Calculated properties

- amorphous Hf<sub>0.63</sub>Al<sub>0.37</sub>O<sub>1.815</sub>: r²SCAN with HSE06's shift (remark: a learned potential made the glass) theoretical Tauc bandgap E<sub>g</sub> 5.67 eV, n (λ = 633 nm) 1.968